Calculated properties

Within r²SCAN on HSE06 geometries, a substitutional Cr dopant (CrGe) in α-germanium (at the measured lattice, charge -1, spin 3/2, about C3v symmetry, nucleus: Cr with 4 Ge at 2.45 to 2.46 Å, part of the defect and with the most spin) (remark: transition-metal guests' couplings missed their lab check; may be spin-contaminated; sensitive to the k-mesh; the orbital term is left out, and may be large; in a test radical the isotropic part was over 25% off the all-electron value) is found to have an isotropic ⁵³Cr hyperfine coupling a of -4.80 MHz and an axial ⁵³Cr hyperfine coupling b (A∥ = a + 2b) of -3.20 MHz.